Computed values

trigonal BaNa₂S₂ (P-3m1) by DFT-HSE06 → calculated smallest direct gap 4.029 eV
monoclinic GaAl₂InBAs₅ (Cm), +1% biaxial strain in the (001) plane by MACE-MPA-0 (machine-learned potential) → volume 23 Å³/atom
ZnY2O4 (Fd-3m) by AM05 → hole mass (harmonic mean over directions) 1.036 m_e
MoRu3Si4 (R3) by DFT-PBEsol → volume 13 Å³/atom
trigonal SnC (P3m1) by DFT-r2SCAN → lattice constant a 3.567 Å, lattice constant c 29.15 Å, density 6.756 g/cm³, mean distance to the nearest neighbour 2.184 Å, shortest distance from Sn to its first shell of neighbours 2.183 Å, longest distance from Sn to its first shell of neighbours 2.191 Å
W3Ta2Mo7 (Immm) by DFT-r2SCAN → formation energy -0.1 eV/atom
trigonal Ca₂PH (P-3m1) by DFT-r2SCAN → lowest optical phonon at the zone centre (negative if imaginary) -451.1 cm⁻¹
beta-W, -0.5% uniaxial strain along [110] by DFT-HSE06 (remark: without LO-TO splitting) → highest zone-center phonon frequency 250 cm-1